Sr-doped 180° (100) domain wall (Sr on the Hf site) in the polar orthorhombic Pca2_1 phase of HfO2, wall without tetragonal-mode reversal or polar-layer shift, moving with O kept inside its cation tetrahedron, one q = -2 defect per 51 Å² of wall, located at (0, 0, 0) in the non-polar parent cell
functional: r²SCAN on r²SCAN+rVV10 geometries
remark: not checked against measurements; the fixed cell favours places midway through a step; depends on the cell's width; no true barrier, as the top lies below an end in this method; uncorrected for its images' field, which can attract the wall
barrier to the wall stepping through the defect in the more favorable direction: -0.009 eV
ΔE‡ of the domain-wall step through the defect, harder direction: -0.008 eV

Hf in place of Zr at the 180° domain wall on (110) in polar orthorhombic (Pca21) Hf0.5Zr0.5O2, with the tetragonal pattern reversed and the polar layers in register, cations ordered in planes that alternate along c, charge 0, defect at (0.5, 0, 0.5) of the non-polar parent's cell, one defect per 74 Å² of wall, wall moving with oxygen crossing the cation plane
functional: r²SCAN+rVV10
remark: not checked against measurements; depends on the cell's width
barrier to the wall stepping through the defect in the more favorable direction: 0.213 eV
ΔE‡ of the domain-wall step through the defect, harder direction: 0.248 eV
overall migration barrier of the domain wall past the defect in the easier direction: 0.263 eV
overall migration barrier of the domain wall past the defect in the harder direction: 0.270 eV
energy barrier for moving the defect-free domain wall over the same wall area: 0.245 eV

H in place of O at the 180° domain wall on (21-30) in wurtzite ZnO, an IDB* with a kink every 2½ cells, whose step moves those kinks, charge +1, one defect per 89 Å² of wall
functional: r²SCAN+rVV10
remark: not checked against measurements; uncorrected for its images' field, which can attract the wall
barrier to the wall stepping through the defect in the more favorable direction: 0.251 eV
ΔE‡ of the domain-wall step through the defect, harder direction: 0.252 eV
overall migration barrier of the domain wall past the defect in the easier direction: 0.764 eV
overall migration barrier of the domain wall past the defect in the harder direction: 0.777 eV

V_N at a (11-20) 180° domain wall in wurtzite AlN, armchair-type IDB, defect with net charge +1e, defect coverage of one per 107 Å², planar wall displacement
functional: r²SCAN on r²SCAN+rVV10 geometries
remark: not checked against measurements; uncorrected for its images' field, which can attract the wall
barrier to the wall stepping through the defect in the more favorable direction: 1.838 eV
ΔE‡ of the domain-wall step through the defect, harder direction: 1.838 eV
overall migration barrier of the domain wall past the defect in the easier direction: 2.280 eV
overall migration barrier of the domain wall past the defect in the harder direction: 2.305 eV

tetragonal BaTiO3 with K replacing Ba at the 180° domain wall on (100), epitaxially strained to SrTiO3 (a and b fixed), charge state q = -1, defect at fractional coordinates (0, 0, 0) of the non-polar parent cell, one defect per 65 Å² of wall, planar wall motion
functional: LDA on r²SCAN+rVV10 geometries
remark: not checked against measurements; uncorrected for its images' field, which can attract the wall; may not be converged with the cell's length
barrier to the wall stepping through the defect in the more favorable direction: 0.396 eV
ΔE‡ of the domain-wall step through the defect, harder direction: 0.400 eV
overall migration barrier of the domain wall past the defect in the easier direction: 0.400 eV
overall migration barrier of the domain wall past the defect in the harder direction: 0.400 eV

C in place of N at the 180° domain wall on (10-10) in wurtzite AlN, the zigzag inversion boundary IDB*, at +4% biaxial strain across the polar axis, charge -1, one defect per 94 Å² of wall, wall moving held flat
functional: LDA on r²SCAN+rVV10 geometries
remark: not checked against measurements; uncorrected for its images' field, which can attract the wall
barrier to the wall stepping through the defect in the more favorable direction: 1.699 eV
ΔE‡ of the domain-wall step through the defect, harder direction: 1.729 eV
overall migration barrier of the domain wall past the defect in the easier direction: 1.879 eV
overall migration barrier of the domain wall past the defect in the harder direction: 1.908 eV

wurtzite ZnO with Ga replacing Zn at the 180° domain wall on (10-10), inversion boundary IDB* with zigzag structure, defect with q = +1, periodic wall area 101 Å² per defect, wall moved without bending
functional: r²SCAN on r²SCAN+rVV10 geometries
remark: not checked against measurements; uncorrected for its images' field, which can attract the wall
barrier to the wall stepping through the defect in the more favorable direction: 1.401 eV
ΔE‡ of the domain-wall step through the defect, harder direction: 1.538 eV
overall migration barrier of the domain wall past the defect in the easier direction: 1.567 eV
overall migration barrier of the domain wall past the defect in the harder direction: 1.583 eV

substitutional Sn atom occupying the Nb site at the (11-20) wall between 180° domains in R3c LiNbO3, Y wall, q = -1, defect at rhombohedral fractional coordinates (0, 0, 0) of the non-polar parent, wall area per defect 82 Å²
functional: PBEsol on r²SCAN+rVV10 geometries
remark: not checked against measurements; uncorrected for its images' field, which can attract the wall
barrier to the wall stepping through the defect in the more favorable direction: 0.108 eV
ΔE‡ of the domain-wall step through the defect, harder direction: 0.110 eV
overall migration barrier of the domain wall past the defect in the easier direction: 0.287 eV
overall migration barrier of the domain wall past the defect in the harder direction: 0.288 eV